According to SevenNet-0+D3(BJ) (machine-learned potential), a sheet of BiSbS3 [P2_1/m, #11] (1 monolayer) has a cleavage energy of 0.37 J/m².

At the PBE+D3(BJ) level, a sheet of SnGeSe4 [P2/m, #10] (1 monolayer) shows a cleavage energy of 0.38 J/m².

At the PBE+D3(BJ) level, a sheet of InGaS2 [P3m1, #156] (2 ML) shows a cleavage energy of 0.30 J/m².

At the optB88-vdW level, a sheet of HfZrS4 [P2/m, #10] (2 ML) shows a cleavage energy of 0.42 J/m².

At the r2SCAN+D3(BJ) level, a sheet of HfTiS2Se2 [P2/m, #10] (1 monolayer) shows a cleavage energy of 0.37 J/m².

At the MACE-MPA-0+D3(BJ) (machine-learned potential) level, a sheet of InGaSSe [R3m, #160] (4 ML) shows a cleavage energy of 0.34 J/m².

At the PET-MAD-S 1.6+D3(BJ) (machine-learned potential) level, a sheet of Sb2Se2Te [R3m, #160] (2 ML) shows a cleavage energy of 0.38 J/m².

According to PBE+D3(BJ), a sheet of HfSnS4 [C2/m, #12] (2 ML) has a cleavage energy of 0.36 J/m².